Calculated properties

Task: estimate the r²SCAN result for the (12-2) facet of monoclinic CaAg<sub>5</sub>BeAl<sub>5</sub>Te<sub>12</sub> (space group C2).
Answer: surface energy 0.3 J/m²

Task: estimate the r²SCAN result for the (010) facet of triclinic MoSn<sub>16</sub>Ge<sub>15</sub>Si<sub>31</sub>As (space group P1) (remark: may be polar).
Answer: surface energy 1.0 J/m²

Task: estimate the r²SCAN result for the (111) facet of orthorhombic ThAuH (space group Cmcm).
Answer: surface energy 1.2 J/m²

Task: estimate the r²SCAN result for the (001) surface of Fe5Pt4Au (space group P4/nmm).
Answer: surface energy 0.9 J/m²